DFT results

* AlB5N6 [P-62m], +4.5% biaxial strain in the (0001) plane: PBE+D3(BJ) strain-induced change in total energy 104.1 meV per atom, direction-averaged in-plane stress σ<sub>ip</sub> (positive for tension) 36.08 GPa
* trigonal GST124, +3.6% shear strain between [11-20] and [1-100]: PET-OMAD-S (machine-learned potential) strain-induced change in total energy 1.929 meV per atom, shearing stress (τ) 0.601 GPa
* Ti<sub>8</sub>Si<sub>5</sub>Ge<sub>3</sub> [C2/m, #12], -3% biaxial strain in the (100) plane: optB88-vdW strain-induced change in total energy 19.25 meV per atom, direction-averaged in-plane stress σ<sub>ip</sub> (positive for tension) -6.655 GPa
* alpha-silicon nitride, +0.5% biaxial strain in the (11-20) plane: GFN1-xTB (tight binding) strain-induced change in total energy 0.647 meV per atom, direction-averaged in-plane stress σ<sub>ip</sub> (positive for tension) 1.757 GPa
* BaPbSn<sub>2</sub>O<sub>6</sub> [P4/mmm, #123], +1.2% shear strain between [110] and [001]: PBEsol strain-induced change in total energy 0.410 meV per atom, shearing stress (τ) 1.037 GPa
* ZnHgSSe [Pmm2], -3% biaxial strain in the (001) plane: SCAN strain-induced change in total energy 7.536 meV per atom, direction-averaged in-plane stress σ<sub>ip</sub> (positive for tension) -1.774 GPa
* Mg<sub>6</sub>LuSc [P-6m2, #187], +5.4% shear strain between [11-20] and [0001]: PET-OMAD-S (machine-learned potential) strain-induced change in total energy 4.520 meV per atom, shearing stress (τ) 1.207 GPa
* Nb<sub>6</sub>PtPd [P4/mmm, #123], -1% biaxial strain in the (110) plane: PET-OMAD-S (machine-learned potential) strain-induced change in total energy 2.485 meV per atom, direction-averaged in-plane stress σ<sub>ip</sub> (positive for tension) -2.344 GPa
* LiMg<sub>14</sub>BiO<sub>16</sub> [P4/mmm, #123], -1% biaxial strain in the (001) plane: PET-OMat-S (machine-learned potential) strain-induced change in total energy 1.817 meV per atom, direction-averaged in-plane stress σ<sub>ip</sub> (positive for tension) -2.911 GPa
* zinc-blende mercury selenide, -0.75% biaxial strain in the (001) plane: Stillinger-Weber (force field) strain-induced change in total energy 0.622 meV per atom, direction-averaged in-plane stress σ<sub>ip</sub> (positive for tension) -0.475 GPa
* Ge<sub>3</sub>Si [P3m1, #156], -0.5% uniaxial strain along [0001]: LDA strain-induced change in total energy 0.308 meV per atom, uniaxial stress (tension positive) -0.936 GPa
* YGa2AlN4 [Pm], -1.6% uniaxial strain along [100]: PBEsol strain-induced change in total energy 1.810 meV per atom, uniaxial stress (tension positive) -2.769 GPa